We ran DFT (PBEsol) on ordered Zr0.25Hf0.75N (C2/m) and found that its atomic volume is 12 Å³/atom.
In experiments on SiC (4H, P63mc) at ambient pressure, the band gap is 3.27 eV (indirect). We ran GW (G0W0@PBE) on 4H-SiC (at 6 GPa) and found that its calculated Eg is 3.1 eV.
We ran PBE0 on Al2Se2ClBr (Pmm2) (+2.4% biaxial strain in the (001) plane) and found that its calculated Eg is 3.0 eV.
We ran PBE+D3(BJ) on Hg1 Mg2 Se1 Te2 (P3m1) (-1.2% biaxial strain in the (0001) plane) and found that its strain-induced change in total energy is 2.028 meV atom⁻¹ and its mean in-plane stress (negative in compression) is -0.823 GPa.
When Ge1 Si3 V1 W1 (P4mm) is calculated with DFT (PBEsol), the atomic volume is 13 Å³/atom.
When Mo1 N2 Nb1 (P-6m2) is calculated with DFT (PBEsol) (remark: doubtful: it includes the strain energy of another functional's geometry), the E_form is -0.9 eV atom⁻¹.
We ran DFT (PBE) on Al1 Ga2 In1 O6 (Cm) (-2% uniaxial strain along [100]) and found that its harmonic average of the effective mass of holes over crystal directions is 2.872 m0, its strain-induced change in total energy is 2.042 meV atom⁻¹ and its uniaxial stress σ (positive in tension) is -2.634 GPa.
When Ga1 N2 Y1 (P3m1) (-2.4% biaxial strain in the (0001) plane) is calculated with hybrid DFT (HSE06) (remark: doubtful: it includes the strain energy of another functional's geometry), the strain-induced change in total energy is 11.85 meV atom⁻¹.
We ran DFT (PBEsol) on BaPbTi2O6 (P4/mmm) (-0.75% biaxial strain in the (001) plane) and found that its atomic volume is 12 Å³/atom.
We ran PET-OMat-S (machine-learned potential) on MoWO6 (Amm2) and found that its atomic volume is 14 Å³/atom.
When Ge1 Si1 Ti1 (Fdd2) (+1.6% biaxial strain in the (001) plane) is calculated with DFT (PBEsol), the atomic volume is 15 Å³/atom.
When Pd1 Si1 (Fm-3m) (at 1.5 GPa) is calculated with DFT (PBEsol), the DOS near EF (about ±0.2 eV) is 0.535 states/eV per atom, the average Fermi velocity is 9.395 10⁵ m/s and the enthalpy relative to the Pnma phase is 484.3 meV atom⁻¹.